Q: What does ωB97X-D3(BJ) give for gaseous HNSi⁻ (doublet, anion of: iminosilylene) (remark: more diffuse functions might bind the anion more; the ion is at best metastable)?
A: The N-Si distance is 1.637 Å, the N-H distance is 1.015 Å and the H-N-Si angle is 121 degrees.